Computed values

| formula | symmetry | theory | result |
|---|---|---|---|
| orthorhombic WPt2Ge3 | Pmc2_1 | r²SCAN | interband ε2 (0.5 eV) 20; interband ε2 (0.75 eV) 13; interband ε2 (1 eV) 12; interband ε2 (1.25 eV) 16; interband ε2 (1.5 eV) 21; interband ε2 (2 eV) 21 |
| orthorhombic Ti6O | Cmmm | r²SCAN | interband ε2 (3 eV) 16; interband ε2 (5 eV) 7.1 |
| AuBi2Te | R-3m | r²SCAN+rVV10 | interband ε2 (0.5 eV) 92; interband ε2 (0.75 eV) 41; interband ε2 (1 eV) 39; interband ε2 (1.25 eV) 24; interband ε2 (1.5 eV) 28; interband ε2 (2 eV) 13 |
| orthorhombic Sc3Au | Pnma | r²SCAN | interband ε2 (0.5 eV) 32; interband ε2 (0.75 eV) 32; interband ε2 (1 eV) 32; interband ε2 (1.25 eV) 28; interband ε2 (1.5 eV) 28; interband ε2 (2 eV) 16 |
| trigonal La3PSe2 | P-3m1 | r²SCAN+rVV10 | interband ε2 (0.5 eV) 0.79; interband ε2 (0.75 eV) 0.42; interband ε2 (1 eV) 0.56; interband ε2 (1.25 eV) 0.59; interband ε2 (1.5 eV) 0.80; interband ε2 (2 eV) 1.6 |
| SrNiRhAs2 | I-4m2 | r²SCAN | interband ε2 (0.5 eV) 48; interband ε2 (0.75 eV) 36; interband ε2 (1 eV) 17; interband ε2 (1.25 eV) 16; interband ε2 (1.5 eV) 11; interband ε2 (2 eV) 8.6 |
| rhombohedral Ca4Ag2Zn | R-3m | r²SCAN | interband ε2 (3 eV) 4.5; interband ε2 (5 eV) 2.7 |
| hexagonal AlRhO2 | P6_3/mmc | r²SCAN | interband ε2 (3 eV) 4.3; interband ε2 (5 eV) 1.8 |
| tetragonal YAuBi2 | P4/nmm | r²SCAN+rVV10 | interband ε2 (3 eV) 13; interband ε2 (5 eV) 6.8 |
| monoclinic Pd2Ag5Au4 | P2/m | r²SCAN | interband ε2 (0.5 eV) 50; interband ε2 (0.75 eV) 35; interband ε2 (1 eV) 30; interband ε2 (1.25 eV) 23; interband ε2 (1.5 eV) 19; interband ε2 (2 eV) 14 |
| orthorhombic La2Mg4RhPt | Amm2 | r²SCAN | interband ε2 (3 eV) 10; interband ε2 (5 eV) 4.9 |
| TiGa2Al | I-4m2 | r²SCAN | interband ε2 (0.5 eV) 20; interband ε2 (0.75 eV) 17; interband ε2 (1 eV) 11; interband ε2 (1.25 eV) 12; interband ε2 (1.5 eV) 20; interband ε2 (2 eV) 20 |
| La4MgZn | P4/mmm | r²SCAN | interband ε2 (0.5 eV) 69; interband ε2 (0.75 eV) 49; interband ε2 (1 eV) 39; interband ε2 (1.25 eV) 31; interband ε2 (1.5 eV) 29; interband ε2 (2 eV) 24 |
| trigonal Sr2Pd9Sn4 | P-3m1 | r²SCAN | interband ε2 (0.5 eV) 73; interband ε2 (0.75 eV) 28; interband ε2 (1 eV) 19; interband ε2 (1.25 eV) 14; interband ε2 (1.5 eV) 12; interband ε2 (2 eV) 8.5 |
| cubic Cr | Pm-3n | r²SCAN | interband ε2 (3 eV) 29; interband ε2 (5 eV) 7.0 |
| orthorhombic RaAsF | Cmcm | r²SCAN+rVV10 | interband ε2 (0.5 eV) 2.9; interband ε2 (0.75 eV) 0.86; interband ε2 (1 eV) 0.37; interband ε2 (1.25 eV) 0.26; interband ε2 (1.5 eV) 0.27; interband ε2 (2 eV) 0.22 |